Calculations on monoclinic Bi1 Mn1 O3 [Pc, monoclinic] with r2SCAN+U+rVV10 yield a V/N of 12.5 A^3/atom.
Calculations on orthorhombic B3 Re1 Ta2 [Cmcm, orthorhombic] with PBE yield a G-modulus of 188 GPa and an E-modulus of 469 GPa.
With r²SCAN, we obtain for AuCu3-type ScPd3 a G-modulus of 58 GPa and an E-modulus of 155 GPa.
With r²SCAN, we obtain for KEuAlNbO6 [P1] (remark: the magnetic order is undecided) a maximum atomic magnetic moment μ_max of 6.11 μ_B, a magnetization of 0.61 T, an unsigned degree of spin polarisation at EF of 99 % and an E(lowest non-FM order) − E(FM) of 3 meV per magnetic atom.